[r²SCAN] SrGeRuO5 [C2/c]: average phonon frequency of the Sr atoms = 137 cm^-1, average phonon frequency of the Ge atoms = 297 cm^-1, average phonon frequency of the Ru atoms = 255 cm^-1, average phonon frequency of the O atoms = 453 cm^-1
[HSE06 + spin-orbit coupling] NiP2Se6 [C2], holes: maximum S²σ/τ at 300 K = 8.0 ×10¹⁰ W/(m K² s), maximum S²σ/τ at 600 K = 19 ×10¹⁰ W/(m K² s), maximum S²σ/τ at 900 K = 28 ×10¹⁰ W/(m K² s)